{"compound": "GaIn6P7", "space_group": "R3m", "system": "-2.4% biaxial strain in the (0001) plane", "method": "GFN1-xTB (tight binding)", "average volume per atom [Å³ per atom]": 25.1}
{"compound": "Ga2AlAs3", "space_group": "I-4m2", "method": "PET-OMAD-S+D3(BJ) (machine-learned potential)", "bulk modulus B [GPa]": 70}
{"compound": "rhombohedral LaYCr2O6 (lanthanum yttrium chromium oxide)", "space_group": "R3", "method": "r²SCAN+rVV10", "net spin moment [μB per atom]": 0.00}
{"compound": "rhombohedral Mo-Rh-Ni-Al compound Mo2RhNiAl4", "space_group": "R-3m", "method": "r²SCAN", "mean density of states in a window of roughly ±0.2 eV centred on E_F [states/eV per atom]": 0.926}